Simulation summary

Within HSE06, the neutral Zn_Ga defect (10-fold site) in Ga3Zn7 in P-1 (supercell size: 30 atoms) is found to have a density of states within about 0.4 eV of the Fermi energy of 0.220 states/eV per atom.